{"formula": "SrCuNiF6", "sg": "C2", "case": "(100) surface, 10.8 Å film", "xc": "HISS", "net magnetic moment [μB per atom]": 0.33}
{"formula": "orthorhombic NbO4Ti", "sg": "Pmma", "case": "(100) slab, thickness t = 5.8 Å", "xc": "r2SCAN+D3(BJ)", "net magnetic moment [μB per atom]": 0.06}
{"formula": "trigonal Ba2H2S", "sg": "P-3m1", "case": "Sb(S) center, 1 of 6 replaced", "xc": "r2SCAN50", "net spin moment of the cell [μB]": 1, "largest spin moment on one atom [μB]": 0.517}
{"formula": "CdI2-type VBr2", "sg": "P-3m1", "case": "sheet, 1 layer", "xc": "MS0", "remark": "not the ground state", "electron affinity [eV]": 2.61}
{"formula": "monoclinic AlNbO4", "sg": "C2/m", "case": "Mn substituting for Nb, 1 in 6", "xc": "HSE06", "substitution energy [eV]": 6.79}
{"formula": "monoclinic bismuth disulfide (BiS2)", "sg": "C2/m", "xc": "rev-vdW-DF2", "hole mass (harmonic mean over directions) [m_e]": 0.318}
{"formula": "stannite-type CdCu2SnTe4", "case": "Hg(Cd) center, 1 of 4 replaced", "xc": "SevenNet-0 (machine-learned potential)", "substitution energy [eV]": 0.52}
{"formula": "trigonal AsO6SbSr", "sg": "P312", "case": "neutral O(i) center, 27-atom supercell, referenced to the pure elements", "xc": "PBEsol", "formation energy [eV]": 1.36}
{"formula": "tetragonal GePb6Sn", "sg": "P-42m", "xc": "SCAN", "formation energy [eV per atom]": 0.12}
{"formula": "orthorhombic Pd2W", "sg": "Immm", "case": "(100) slab, thickness t = 6.9 Å", "xc": "HSE06", "calculated band gap [eV]": 0.00}
{"formula": "B3 magnesium selenide", "case": "Si(Mg) center, Si doping level: 6.25%", "xc": "PBEsol", "calculated gap between filled and empty levels [eV]": 1.169}
{"formula": "trigonal CdHg2S4Zn", "sg": "P3m1", "xc": "MACE-MPA-0 (machine-learned potential)", "lowest optical phonon at the zone centre (negative if imaginary) [cm⁻¹]": 22.94}